First-principles data

Compound; Functional; Remark; Result
junction between GeSn (Sn fraction 0.09375) and gallium arsenide, (110) orientation, at the in-plane lattice constant of GaAs; HSE06+SOC; this method failed a lab check: barrier for electrons; conduction band offset ΔEc (positive if lower in Ge0.90625Sn0.09375) 0.146 eV
junction between In0.25Al0.0625Ga0.6875As and indium phosphide, (001) orientation, at the in-plane lattice constant of InP; HSE06+SOC; -; "conduction band offset ΔEc (positive if lower in In0.25Al0.0625Ga0.6875As) 0.177 eV; valence band offset ΔEv (positive if lower in InP) 0.485 eV; calculated band gap of In0.25Al0.0625Ga0.6875As 0.722 eV; calculated band gap of InP 1.384 eV"
junction between germanium and Zn0.875Cd0.125S0.1875Se0.8125, (110) orientation, at the in-plane lattice constant of Ge; HSE06+SOC; this method failed a lab check: barrier for electrons; conduction band offset ΔEc (positive if lower in Ge) -0.027 eV
ZnSe0.75Te0.25/ZnSe on ZnSe(001); HSE06+SOC; -; "conduction band offset ΔEc (positive if lower in ZnSe0.75Te0.25) -0.071 eV; valence band offset ΔEv (positive if lower in ZnSe) 0.463 eV; calculated band gap of ZnSe0.75Te0.25 1.931 eV; calculated band gap of ZnSe 2.323 eV"
junction between calcium stannate and Ba0.5Sr0.5TiO3, (001) orientation, at the in-plane lattice constant of CaSnO3; a dielectric-dependent hybrid+SOC; this method failed a lab check: barrier for electrons; conduction band offset ΔEc (positive if lower in CaSnO3) -0.575 eV
junction between SiGe (Ge fraction 0.21875) and SiGe (Ge fraction 0.53125), (110) orientation, at the in-plane lattice constant of Si; HSE06+SOC; -; "conduction band offset ΔEc (positive if lower in Si0.78125Ge0.21875) 0.058 eV; valence band offset ΔEv (positive if lower in Si0.46875Ge0.53125) -0.333 eV; calculated band gap of Si0.78125Ge0.21875 0.938 eV; calculated band gap of Si0.46875Ge0.53125 0.663 eV"
junction between AlAsSb (Sb fraction 0.375) and InGaAs (In fraction 0.375), (110) orientation, at the in-plane lattice constant of InP; HSE06+SOC; -; "conduction band offset ΔEc (positive if lower in AlAs0.625Sb0.375) -0.867 eV; valence band offset ΔEv (positive if lower in In0.375Ga0.625As) -0.126 eV; calculated band gap of AlAs0.625Sb0.375 1.568 eV; calculated band gap of In0.375Ga0.625As 0.575 eV"
junction between HgMgS (Hg fraction 0.625) and CdSSe (Se fraction 0.3125), (110) orientation, at the in-plane lattice constant of InP; HSE06+SOC; -; "conduction band offset ΔEc (positive if lower in Hg0.625Mg0.375S) 0.373 eV; valence band offset ΔEv (positive if lower in CdS0.6875Se0.3125) -0.070 eV; calculated band gap of Hg0.625Mg0.375S 1.495 eV; calculated band gap of CdS0.6875Se0.3125 1.799 eV"
junction between InPSb (Sb fraction 0.75) and InAlSb (In fraction 0.875), (001) orientation, at the in-plane lattice constant of In0.875Al0.125Sb; HSE06+SOC; a layer has next to no gap; "conduction band offset ΔEc (positive if lower in InP0.25Sb0.75) 0.352 eV; valence band offset ΔEv (positive if lower in In0.875Al0.125Sb) -0.014 eV; calculated band gap of InP0.25Sb0.75 -0.033 eV; calculated band gap of In0.875Al0.125Sb 0.305 eV"
junction between AlGaP (Al fraction 0.1875) and Al0.4375Ga0.5625As0.4375P0.5625, (001) orientation, at the in-plane lattice constant of GaAs0.125P0.875; HSE06+SOC; -; "conduction band offset ΔEc (positive if lower in Al0.1875Ga0.8125P) -0.122 eV; valence band offset ΔEv (positive if lower in Al0.4375Ga0.5625As0.4375P0.5625) -0.175 eV; calculated band gap of Al0.1875Ga0.8125P 2.210 eV; calculated band gap of Al0.4375Ga0.5625As0.4375P0.5625 1.912 eV"
junction between Mg0.0625Cd0.0625Zn0.875O and zinc oxide, (0001) orientation, at the in-plane lattice constant of ZnO; HSE06+SOC; -; "conduction band offset ΔEc (positive if lower in Mg0.0625Cd0.0625Zn0.875O) 0.064 eV; calculated band gap of Mg0.0625Cd0.0625Zn0.875O 2.428 eV; calculated band gap of ZnO 2.472 eV"
junction between Si0.78125Ge0.125Sn0.09375 and germanium, (001) orientation, at the in-plane lattice constant of Si; HSE06+SOC; -; "conduction band offset ΔEc (positive if lower in Si0.78125Ge0.125Sn0.09375) 0.366 eV; valence band offset ΔEv (positive if lower in Ge) -0.529 eV; calculated band gap of Si0.78125Ge0.125Sn0.09375 0.618 eV; calculated band gap of Ge 0.455 eV"
junction between In0.4375Al0.375Ga0.1875As and GaAsP (P fraction 0.25), (110) orientation, at the in-plane lattice constant of GaAs; HSE06+SOC; -; "conduction band offset ΔEc (positive if lower in In0.4375Al0.375Ga0.1875As) 0.040 eV; valence band offset ΔEv (positive if lower in GaAs0.75P0.25) 0.096 eV; calculated band gap of In0.4375Al0.375Ga0.1875As 1.332 eV; calculated band gap of GaAs0.75P0.25 1.468 eV"
junction between InAlP (In fraction 0.6875) and InAlAs (In fraction 0.375), (001) orientation, at the in-plane lattice constant of InP; HSE06+SOC; -; "conduction band offset ΔEc (positive if lower in In0.6875Al0.3125P) -0.016 eV; valence band offset ΔEv (positive if lower in In0.375Al0.625As) -0.208 eV; calculated band gap of In0.6875Al0.3125P 1.835 eV; calculated band gap of In0.375Al0.625As 1.611 eV"
junction between strontium titanate and potassium niobate, (001) orientation, at the in-plane lattice constant of SrTiO3; a dielectric-dependent hybrid+SOC; this method failed a lab check: barrier for electrons; conduction band offset ΔEc (positive if lower in SrTiO3) -0.708 eV
junction between potassium tantalate and LaGa0.75In0.25O3, (001) orientation, at the in-plane lattice constant of KTaO3; a dielectric-dependent hybrid+SOC; this method failed a lab check: barrier for electrons; conduction band offset ΔEc (positive if lower in KTaO3) 1.706 eV
junction between germanium and In0.4375Al0.0625Ga0.5P, (110) orientation, at the in-plane lattice constant of GaAs; HSE06+SOC; this method failed a lab check: barrier for electrons; conduction band offset ΔEc (positive if lower in Ge) 0.307 eV
junction between In0.0625Al0.8125Ga0.125N and aluminum nitride, (0001) orientation, at the in-plane lattice constant of AlN; HSE06+SOC; -; "conduction band offset ΔEc (positive if lower in In0.0625Al0.8125Ga0.125N) 0.656 eV; calculated band gap of In0.0625Al0.8125Ga0.125N 4.742 eV; calculated band gap of AlN 5.636 eV"
junction between InGaAs (In fraction 0.8125) and InAsP (P fraction 0.1875), (001) orientation, at the in-plane lattice constant of GaSb; HSE06+SOC; -; "conduction band offset ΔEc (positive if lower in In0.8125Ga0.1875As) 0.074 eV; valence band offset ΔEv (positive if lower in InAs0.8125P0.1875) 0.098 eV; calculated band gap of In0.8125Ga0.1875As 0.221 eV; calculated band gap of InAs0.8125P0.1875 0.393 eV"
junction between lead hafnate and potassium tantalate, (001) orientation, at the in-plane lattice constant of BiSc0.25In0.75O3; a dielectric-dependent hybrid+SOC; this method failed a lab check: barrier for electrons; conduction band offset ΔEc (positive if lower in PbHfO3) -0.699 eV
AlAs/AlP on In0.1875Al0.8125P(001); HSE06+SOC; -; "conduction band offset ΔEc (positive if lower in AlAs) -0.257 eV; valence band offset ΔEv (positive if lower in AlP) 0.555 eV; calculated band gap of AlAs 1.799 eV; calculated band gap of AlP 2.097 eV"
GaSb/CdSe on CdSe(110); HSE06+SOC; this method failed a lab check: barrier for electrons; conduction band offset ΔEc (positive if lower in GaSb) -0.671 eV
BiScO3/SrHfO3 on LaScO3(001); a dielectric-dependent hybrid+SOC; this method failed a lab check: barrier for electrons; conduction band offset ΔEc (positive if lower in BiScO3) 1.759 eV
junction between PbSn0.5Ti0.5O3 and YAl0.5Lu0.5O3, (001) orientation, at the in-plane lattice constant of YAl0.5Lu0.5O3; a dielectric-dependent hybrid+SOC; this method failed a lab check: barrier for electrons; conduction band offset ΔEc (positive if lower in PbSn0.5Ti0.5O3) 3.455 eV
AlAs0.4375P0.5625/AlAs0.6875P0.3125 on GaAs(001); HSE06+SOC; -; "conduction band offset ΔEc (positive if lower in AlAs0.4375P0.5625) 0.116 eV; valence band offset ΔEv (positive if lower in AlAs0.6875P0.3125) -0.089 eV; calculated band gap of AlAs0.4375P0.5625 1.902 eV; calculated band gap of AlAs0.6875P0.3125 1.930 eV"
junction between InGaP (In fraction 0.5) and GaAsP (P fraction 0.3125), (110) orientation, at the in-plane lattice constant of GaAs; HSE06+SOC; -; "conduction band offset ΔEc (positive if lower in In0.5Ga0.5P) -0.075 eV; valence band offset ΔEv (positive if lower in GaAs0.6875P0.3125) -0.366 eV; calculated band gap of In0.5Ga0.5P 1.945 eV; calculated band gap of GaAs0.6875P0.3125 1.505 eV"
junction between gallium antimonide and In0.125Ga0.875As0.125Sb0.875, (001) orientation, at the in-plane lattice constant of GaSb; HSE06+SOC; -; "conduction band offset ΔEc (positive if lower in GaSb) -0.209 eV; valence band offset ΔEv (positive if lower in In0.125Ga0.875As0.125Sb0.875) 0.024 eV; calculated band gap of GaSb 0.589 eV; calculated band gap of In0.125Ga0.875As0.125Sb0.875 0.404 eV"
In0.3125Al0.6875As0.25P0.75/GaAs0.8125P0.1875 on GaAs(110); HSE06+SOC; -; "conduction band offset ΔEc (positive if lower in In0.3125Al0.6875As0.25P0.75) -0.011 eV; valence band offset ΔEv (positive if lower in GaAs0.8125P0.1875) -0.634 eV; calculated band gap of In0.3125Al0.6875As0.25P0.75 2.077 eV; calculated band gap of GaAs0.8125P0.1875 1.433 eV"
In0.75Ga0.25P/GaAs on GaAs(110); HSE06+SOC; -; "conduction band offset ΔEc (positive if lower in In0.75Ga0.25P) 0.003 eV; valence band offset ΔEv (positive if lower in GaAs) -0.319 eV; calculated band gap of In0.75Ga0.25P 1.621 eV; calculated band gap of GaAs 1.304 eV"
GaAs0.8125P0.1875/AlP on GaP(001); HSE06+SOC; -; "conduction band offset ΔEc (positive if lower in GaAs0.8125P0.1875) -0.608 eV; valence band offset ΔEv (positive if lower in AlP) 1.215 eV; calculated band gap of GaAs0.8125P0.1875 1.597 eV; calculated band gap of AlP 2.204 eV"
junction between β-Al0.75In0.25GaO3 and β-Al0.5In0.25Ga1.25O3, (−201) orientation, at the in-plane lattice constant of β-Ga2O3; a dielectric-dependent hybrid+SOC; -; "conduction band offset ΔEc (positive if lower in β-Al0.75In0.25GaO3) -0.241 eV; calculated band gap of β-Al0.75In0.25GaO3 5.527 eV; calculated band gap of β-Al0.5In0.25Ga1.25O3 5.183 eV"
junction between InGaP (In fraction 0.5) and InGaAs (In fraction 0.375), (110) orientation, at the in-plane lattice constant of In0.375Ga0.625As; HSE06+SOC; -; "conduction band offset ΔEc (positive if lower in In0.5Ga0.5P) -0.327 eV; valence band offset ΔEv (positive if lower in In0.375Ga0.625As) -0.370 eV; calculated band gap of In0.5Ga0.5P 1.448 eV; calculated band gap of In0.375Ga0.625As 0.751 eV"